DFT results

PBEsol+DMFT gives Co$_{8}$Ge (I4/mmm) a largest lasting moment of a d shell in the paramagnet of 0.754 μB, a largest instantaneous moment of a d shell of 1.594 μB and a mass enhancement of the quasiparticles of 2.227.
PBEsol+DMFT gives Fe4CoGa5 (P4/mmm) a largest lasting moment of a d shell in the paramagnet of 0.711 μB, a largest instantaneous moment of a d shell of 1.816 μB and a mass enhancement of the quasiparticles of 1.799.